With HSE06, we obtain for Co2CuIn4 (space group C2/m) a theoretical band-gap energy of 0.0 eV.
With HSE06, we obtain for CdSb2 (space group Pa-3) a theoretical band-gap energy of 0.0 eV.
With HSE06, we obtain for Ba5P2OSe (space group P4/mmm) a theoretical band-gap energy of 1.3 eV.
With GW (G0W0 from r²SCAN), we obtain for CdPb4S4Se (space group R3m) a theoretical band-gap energy of 0.9 eV.
With PBEsol, we obtain for TaVSi2As2 (space group P4mm) (+3.6% biaxial strain in the (110) plane, other dimensions held) a theoretical band-gap energy of 0.0 eV.
Calculations on C4H5BrN2O (space group P-1) (-3% biaxial strain in the (001) plane) with HSE06+D3 yield a theoretical band-gap energy of 5.1 eV.
Calculations on LuFeSi (space group Pnma) (fixed ScFeSi cell) with WC yield a theoretical band-gap energy of 0.0 eV.
With SCAN, we obtain for Ba2Bi2O5 (space group P21/c) a theoretical band-gap energy of 2.2 eV.